formula & symmetry & case & method & remark & result \\
\hline
TiGeTe6 & C2/m & 2D slab, 2-layer slab & HSE06+D3(BJ) & - & calculated band gap 0.73 eV \\
MgCuZn2Se4 & I-42m & - & DFT (PBEsol) & - & volume 22.6 Å³ per atom \\
Cd3ZnSSe3 & Pm & neutral V(Zn) center, 32-atom supercell, referenced to the pure elements & r2SCAN meta-GGA & - & defect formation energy 3.80 eV \\
Ba2Sr3Pd & Immm & - & SevenNet-0 (machine-learned potential) & - & bulk modulus 11 GPa \\
CaZn2GaAl & I-4m2 & (100) face, film 8.1 angstroms in thickness & r2SCAN+SOC & doubtful & work function 3.90 eV \\
Ti4Co7Ge3Si3 & R3m & Ni substituting for Co (12-fold site), 1 in 14 & DFT (PBEsol) & - & density of states within about 0.4 eV of the Fermi level 0.755 states/eV per atom \\
Cu2GeTe3 & Imm2 & (010) face, film 18.8 angstroms in thickness & r2SCAN+SOC & - & density of states within about 0.2 eV of the Fermi level 0.151 states/eV per atom \\
Au3Cu2 & C2/m & - & PET-MAD-S 1.6 (machine-learned potential) & - & volume 15.4 Å³ per atom \\
MgAg2SiSSe3 & Cm & - & r2SCAN meta-GGA & - & lattice constant a 7.999 Å; lattice constant b 8.097 Å; lattice constant c 7.182 Å \\
AuAg2Sn & P4/mmm & - & mBEEF & - & density of states within about 0.4 eV of the Fermi level 0.294 states/eV per atom \\
SrHN & Cmcm & (010) surface, 12.6 Å film & DFT (PBEsol) & - & calculated smallest direct gap 0.730 eV \\
YNi2CuGa4 & R-3m & - & DFT (PBEsol) & - & elastic constant C33 149.1 GPa; elastic constant C44 49.47 GPa; Poisson's ratio (Hill average) 0.333; longitudinal speed of sound in a polycrystal 4.721 km/s; transverse speed of sound in a polycrystal 2.365 km/s; elastic Debye temperature 320.1 K \\
Ti8Al & I4/mmm & (001) face, film 5.9 angstroms in thickness & HSE06 hybrid DFT & doubtful: it includes the strain energy of another functional's geometry & surface energy 1.86 J/m² \\
CaAu2GaGe & P4/nmm & neutral V(Ge) center, 30-atom supercell, referenced to the pure elements & PET-OMat-S (machine-learned potential) & - & defect formation energy 0.93 eV \\
Ba2BiTaO6 & R-3 & Lu(Ta) center, substitution level 1/4 & PET-OMat-S (machine-learned potential) & - & substitution energy 1.97 eV \\
Ti17Sn & P6/mmm & near configuration & DFT (PBEsol) & - & density of states within about 0.4 eV of the Fermi level 1.097 states/eV per atom; interaction energy of the pair (negative for attraction) 0.630 eV \\
Mn2Co3Si & Cmmm & (010) face, film 6.0 angstroms in thickness & PET-OMat-S (machine-learned potential) & - & surface energy 2.07 J/m² \\
Ta3Cu2 & I4/mmm & - & r2SCAN+D3(BJ)+SOC & - & density of states within about 0.4 eV of the Fermi level 0.544 states/eV per atom \\
Mg2Pt6B & P4/mmm & neutral Ar interstitial, 36-atom cell & MVS & - & density of states within about 0.4 eV of the Fermi level 0.429 states/eV per atom \\
Mg3RhCu2In3 & P-62m & - & BLYP & doubtful & density of states within about 0.2 eV of the Fermi level 0.362 states/eV per atom \\
TaIr2Cu & I4/mmm & (100) face, film 5.9 angstroms in thickness & rev-vdW-DF2 & doubtful: it includes the strain energy of another functional's geometry & surface energy 3.15 J/m² \\
Fe5AlSi4 & P4/mmm & (101) surface, 10.8 Å film & BEEF-vdW & - & net moment 0.24 μB per atom \\
InAlTe3 & Cc & (010) face, film 6.4 angstroms in thickness & HSE06 hybrid DFT & - & surface energy 0.29 J/m² \\
InSnO3 & P-31m & - & BLYP & - & calculated band gap 0.36 eV \\
Au2ZnAt4 & P-42m & - & HSE06 hybrid DFT & - & calculated widest gap near the Fermi level 1.101 eV; calculated gap between filled and empty levels 1.101 eV \\
InGaN2 & Amm2 & neutral V(Ga) center (site 1 of 2), 32 atoms per supercell & r2SCAN meta-GGA & - & net spin moment of the cell 3 μB; largest spin moment on one atom 0.670 μB \\
La2Au4ZnGa3 & P-4m2 & Cd(Ga) center (5-fold site), substitution level 1/12 & HISS & - & density of states within about 0.4 eV of the Fermi level 0.430 states/eV per atom \\
Pt9InSn2 & P4/mmm & - & vdW-DF2 & - & density of states within about 0.4 eV of the Fermi level 0.460 states/eV per atom \\
Te2As2S & R-3m & 2D slab, 3-layer slab & HSE12s & - & calculated smallest direct gap 1.233 eV; hole mass (harmonic mean over directions) 0.860 m_e \\
NbO & - & film with its surfaces parallel to the (110) planes, ca. 10 Å thick, outermost niobium exchanged for antimony & vdW-DF2 & - & density of states within about 0.2 eV of the Fermi level 0.547 states/eV per atom \\
In2Ga3P4As & Cm & - & PET-OMat-S (machine-learned potential) & - & bulk modulus 64 GPa \\
Ca2Cu3Ga2 & C2/m & Li substituting for Ga, 1 in 8 & DFT (PBEsol) & - & density of states within about 0.4 eV of the Fermi level 0.484 states/eV per atom \\